Calculated properties

[r²SCAN+D3(BJ)] BiSb3Se6 [Cm], sheet, 1 layer: cleavage energy = 0.3 J/m²
[PBEsol+D3(BJ)] BiSbSeTe₂ [R3m], 2D slab, 1 layer: cleavage energy = 0.8 J/m²
[r²SCAN+rVV10] Ti₂TaSe₆ [C2/m], 2D slab, 1 layer: cleavage energy = 0.4 J/m²
[PBE+D3(BJ)] ordered W₀.₅Mo₀.₅Te₂ [Cm], 2D slab, 1 layer: cleavage energy = 0.6 J/m²
[PBE+D3(BJ)] Sb₂SeTe₂ [R3m], 2D slab, 1 layer: cleavage energy = 0.5 J/m²
[PBE+D3(BJ)] TaAsBr [R3m], 2D slab, 2 layers: cleavage energy = 0.6 J/m²
[r²SCAN+D3(BJ)] ordered SnS₁.₅Se₀.₅ [Cm], 2D slab, 2 layers: cleavage energy = 0.3 J/m²
[r²SCAN+D3(BJ)] Hf3SSe3Te2 [Cm], sheet, 1 layer: cleavage energy = 0.3 J/m²
[optB88-vdW] GeSb2Se4 [R3m], sheet, 2 layers: cleavage energy = 0.4 J/m²
[DFT-LDA] SnPtS4 [P2/m], sheet, 2 layers: cleavage energy = 0.3 J/m²
[PBE+D3(BJ)] In₂Te₃ (indium(III) telluride) [R3̄m], 2D slab, 1 layer: cleavage energy = 0.5 J/m²
[PBE+D3(BJ)] HfZrS2Te2 [Pm], sheet, 1 layer: cleavage energy = 0.4 J/m²
[PET-OMAD-S+D3(BJ) (machine-learned potential)] ordered GaTe₀.₅Se₀.₅ [P3̄m1], 2D slab, 1 layer: cleavage energy = 0.5 J/m²
[r²SCAN+rVV10] WPI [P63mc], sheet, 2 layers: cleavage energy = 1.1 J/m²
[r²SCAN+D3(BJ)] SnSSe [P6₃mc], 2D slab, 4 layers: cleavage energy = 0.3 J/m²
[PBE+D3(BJ)] CuC2N2S2 [P-1], sheet, 2 layers (remark: not the ground state; doubtful): cleavage energy = 0.2 J/m²
[PBE+D3(BJ)] BO2N [Pmm2], sheet, 1 layer: cleavage energy = 0.2 J/m²
[PBE+D3(BJ)] Sb2Te3 [R-3m], sheet, 3 layers: cleavage energy = 0.5 J/m²
[r²SCAN+D3(BJ)-ATM] GaTeCl [Pnnm], 2D slab, 3 layers: cleavage energy = 0.2 J/m²
[SevenNet-l3i5+D3(BJ) (machine-learned potential)] ordered Hf₀.₅Zr₀.₅S₀.₅Se₁.₅ [Pm], 2D slab, 2 layers: cleavage energy = 0.4 J/m²
[vdW-DF] 6H-cadmium iodide [P3̄m1], 2D slab, 1 layer: cleavage energy = 0.2 J/m²
[PBE+D3(BJ)] ordered InSe₀.₅S₀.₅ [R3m], 2D slab, 4 layers: cleavage energy = 0.3 J/m²
[PBE+D3(BJ)] TaTe₂ (tantalum ditelluride) [P6₃/mmc], 2D slab, 4 layers: cleavage energy = 0.7 J/m²
[r²SCAN+D3(BJ)] 3R-tungsten disulfide, 2D slab, 3 layers: cleavage energy = 0.5 J/m²